DFT results

Compound, System, Functional, Remark, Shortest distance from the molecule's H to the surface's N [Å], Net Bader charge of the adsorbed molecule [e]
"amorphous Si3N4 with 4.3 NH2 and 4.3 NH per nm², carrying the product of N-H* + Ru(C6H6)(chd) → N-Ru(C6H6)(chd·H)*", "H2 adsorbed, 1.16 nm² cell", r2SCAN+rVV10, one patch of a glass that a learned potential made; the precursor's own reaction is doubtful; the slab has a lower form, 2.68, -0.01
AlN(0001) with 0.75 ML NH₂ + 0.25 ML NH₃ on the surface Al atoms, "bis(cyclopentadienyl)dimethylhafnium adsorbed, 1.00 nm² cell", r2SCAN+rVV10, the polar slab has an unscreened field, 2.58, -0.02